Calculated properties

Q: What does r2SCAN give for a (001) film of TiC (about 9 Å thick, with Hf for the outermost Ti)?
A: The DOS near EF (about ±0.2 eV) is 0.169 states/eV per atom.

Q: What does PBE give for a (100) film of TaTiSi2 (about 7 Å thick (on the ordered crystal's own axes), with Nb for the outermost Ti)?
A: The DOS near EF (about ±0.2 eV) is 0.750 states/eV per atom.

Task: estimate the PBEsol result for PdRu3 (Pm-3m).
Answer: DOS near EF (about ±0.2 eV) 1.157 states/eV per atom and average electron speed at the Fermi level 5.203 10⁵ m/s

Task: estimate the optB88-vdW result for the AgAl (11-20) surface (R-3m) (t_film = 4.4 Å).
Answer: DOS near EF (about ±0.2 eV) 0.692 states/eV per atom

Q: What does PBEsol give for the Al3Zn (111) surface (Pm-3m) (t_film = 9.3 Å) (remark: doubtful)?
A: The DOS near EF (about ±0.2 eV) is 0.399 states/eV per atom.

Task: estimate the PBE result for the RbCd4As3 (11-20) surface (R-3m) (t_film = 11.2 Å).
Answer: DOS near EF (about ±0.2 eV) 0.064 states/eV per atom

Task: estimate the PBEsol result for a (100) surface slab of ordered NiGe0.5Si0.5 (with a thickness of about 9 Å).
Answer: DOS near EF (about ±0.2 eV) 0.376 states/eV per atom

Task: estimate the rev-vdW-DF2 result for a freestanding sheet of NbWS4 (Cm) (1L).
Answer: DOS near EF (about ±0.2 eV) 0.463 states/eV per atom

Q: What does PBEsol+D3(BJ) give for a (10-10) surface slab of CaGa2 (with a thickness of about 8 Å) (remark: doubtful)?
A: The DOS near EF (about ±0.2 eV) is 0.730 states/eV per atom.

Task: estimate the PBE result for TiMoN2 (P-6m2).
Answer: DOS near EF (about ±0.2 eV) 0.340 states/eV per atom, average electron speed at the Fermi level 2.039 10⁵ m/s, Hill shear modulus 212.4 GPa, isotropic Young's modulus in the Voigt–Reuss–Hill (VRH) scheme 518.0 GPa, elastic constant C11 577.7 GPa and elastic constant C12 187.5 GPa

Q: What does r2SCAN give for CaLaCd2 (Fm-3m)?
A: The DOS near EF (about ±0.2 eV) is 0.628 states/eV per atom and the average electron speed at the Fermi level is 5.110 10⁵ m/s.

Q: What does PBE give for TlIn (Imma)?
A: The DOS near EF (about ±0.2 eV) is 0.562 states/eV per atom.

Task: estimate the r2SCAN result for MnSi2 (I4/mcm).
Answer: DOS near EF (about ±0.2 eV) 0.524 states/eV per atom

Task: estimate the LDA result for the FeNiB2 (100) surface (Pmn21) (t_film = 6.1 Å) (remark: doubtful).
Answer: DOS near EF (about ±0.2 eV) 0.572 states/eV per atom

Task: estimate the r2SCAN result for the WAs2 (100) surface (C2/m) (t_film = 8.0 Å).
Answer: DOS near EF (about ±0.2 eV) 0.643 states/eV per atom

Task: estimate the vdW-DF-C09 result for NbSe2 (P63/mmc).
Answer: DOS near EF (about ±0.2 eV) 0.935 states/eV per atom

Task: estimate the MS2 result for the Ru (111) surface (Fm-3m) (t_film = 13.0 Å).
Answer: DOS near EF (about ±0.2 eV) 1.234 states/eV per atom

Task: estimate the revPBE result for a freestanding sheet of 3R-TaS2 (layer count 4).
Answer: DOS near EF (about ±0.2 eV) 0.719 states/eV per atom

Task: estimate the PBEsol result for a freestanding sheet of HfTaSe4 (P2/m) (layer count 2) (remark: doubtful: the k-mesh, or the interpolation on it, may be too coarse).
Answer: DOS near EF (about ±0.2 eV) 0.391 states/eV per atom

Task: estimate the LDA result for a freestanding sheet of ReSTe (R3m) (layer count 3).
Answer: DOS near EF (about ±0.2 eV) 0.821 states/eV per atom

Q: What does PBE give for the (10-10) surface of PtCrSb2 (P-3m1) (10.7 Å film)?
A: The DOS near EF (about ±0.2 eV) is 0.449 states/eV per atom, the spin polarisation of the electronic states near the Fermi level is 32.78 % and the maximum spin magnetic moment on a single atom is 3.761 μ_B.

Task: estimate the r2SCAN result for the rock-salt TiN (001) surface (Fm-3m) (t_film = 8.4 Å).
Answer: DOS near EF (about ±0.2 eV) 0.497 states/eV per atom

Task: estimate the RPBE result for the WGeSi (110) surface (I4mm) (t_film = 11.6 Å).
Answer: DOS near EF (about ±0.2 eV) 0.608 states/eV per atom

Q: What does LDA give for a freestanding sheet of ordered Hf0.5Ti0.5SSe (P2/m) (1L)?
A: The DOS near EF (about ±0.2 eV) is 0.130 states/eV per atom.

Q: What does PBE give for TiRuO4 (Cmmm)?
A: The DOS near EF (about ±0.2 eV) is 0.550 states/eV per atom, the spin polarisation of the electronic states near the Fermi level is -39.68 % and the maximum spin magnetic moment on a single atom is 0.794 μ_B.

Task: estimate the LDA result for a freestanding sheet of PdTa2S5Se (Cm) (layer count 2) (remark: doubtful: the k-mesh, or the interpolation on it, may be too coarse).
Answer: DOS near EF (about ±0.2 eV) 0.144 states/eV per atom

Task: estimate the PW91 result for a (110) film of AuInSn (about 9 Å thick, with Bi for the outermost In).
Answer: DOS near EF (about ±0.2 eV) 0.539 states/eV per atom

Task: estimate the PBEsol result for a (100) surface slab of ordered Ti0.5Zr0.5 (~8 Å slab cut parallel to {11-20} of the hexagonal parent structure, with Ga occupying the outermost Ti sites).
Answer: DOS near EF (about ±0.2 eV) 1.476 states/eV per atom, spin polarisation of the electronic states near the Fermi level -2.21 % and maximum spin magnetic moment on a single atom 0.186 μ_B

Task: estimate the PW91 result for the WC-type NbN (11-20) surface (P-6m2) (t_film = 7.4 Å).
Answer: DOS near EF (about ±0.2 eV) 0.569 states/eV per atom

Task: estimate the WC result for ordered Nb0.5Ta0.5Mo (Fm-3m).
Answer: DOS near EF (about ±0.2 eV) 0.587 states/eV per atom

Task: estimate the optB88-vdW result for the (11-20) surface of PtCuAl4 (R-3m) (8.2 Å film).
Answer: DOS near EF (about ±0.2 eV) 0.407 states/eV per atom

Q: What does PBE give for the TaNbC (11-20) surface (P3m1) (t_film = 7.8 Å)?
A: The DOS near EF (about ±0.2 eV) is 0.634 states/eV per atom.